Ca7Cu8NiO16 (Amm2, No. 38) was studied in HSE06, where its cell volume per atom equals 11.9 Å^3/atom.
Within r2SCAN+rVV10, TiSnWO7 (P21/c, No. 14) is found to have a cell volume per atom of 11.4 Å^3/atom.
Hf4Zr16O37S (P1, No. 1) was studied in r²SCAN, where its cell volume per atom equals 12.1 Å^3/atom.
Within r²SCAN, Na3Y4AgSe6S2 (R-3m, No. 166) is found to have a cell volume per atom of 24.6 Å^3/atom.
CaAlGeN3 (P21, No. 4) was studied in r²SCAN, where its cell volume per atom equals 12.5 Å^3/atom.
Pt3Bi2Sb (Cmcm, No. 63) was studied in PBEsol, where its cell volume per atom equals 21.9 Å^3/atom.
Within r²SCAN, Hf5BN3 (R3m, No. 160) is found to have a cell volume per atom of 13.4 Å^3/atom.
Mg5PtV12O36 (P-1, No. 2) was studied in r²SCAN, where its cell volume per atom equals 11.5 Å^3/atom.
Within r2SCAN+rVV10, SrY2Al2Ge2Te3 (Cm, No. 8) is found to have a cell volume per atom of 28.6 Å^3/atom.
Within r2SCAN+rVV10, Na3Hf3W8N16 (P-3m1) is found to have a cell volume per atom of 11.2 Å^3/atom.
Li2AgAlAs2 (I-42d, No. 122) was studied in r2SCAN+rVV10, where its cell volume per atom equals 17.9 Å^3/atom.
MoIn26P27 (F-43m, No. 216) was studied in r2SCAN+rVV10, where its cell volume per atom equals 25.3 Å^3/atom.